Computed values

Crystal & System & Theory & Remark & Hill average of the bulk modulus, KH [GPa] & Shear modulus G (VRH) [GPa] \\
\hline
vacancy-compensated Eu-doped Pca2₁ HfO2, Eu on 12.5% of cation sites and vacancies on 3.12% of O sites & fully relaxed, single Hf28Eu4O62 SQS & DFT-PBEsol & not checked against measurements & 198 & 85 \\
Y,Ga-codoped polar orthorhombic (Pca2_1) ZrO2 with Y on 6.25% and Ga on 6.25% of the cation sites and compensating vacancies on 3.12% of the O sites & fully relaxed, single Zr28Y2Ga2O62 SQS & r2SCAN+rVV10 & not checked against measurements & 202 & 84 \\